Computed values

B diffusion along the Σ13 (510)[001] symmetric tilt grain boundary in bcc W; DFT-PBEsol (remark: the same calculation in r2SCAN missed its lab check); segregation energy from the energetically most favorable site in bulk tungsten (negative if exothermic): -4.68 eV
N diffusion along the coincidence interface of W(001) with TiN(001), 8:9 lattice match, 45° rotation, strains of -0.2% and -0.2% in TiN; DFT-r2SCAN (remark: this method missed its lab check; an idealized interface; metastable, as the host can rebuild around the defect); segregation energy from the energetically most favorable site in bulk tungsten (negative if exothermic): -3.40 eV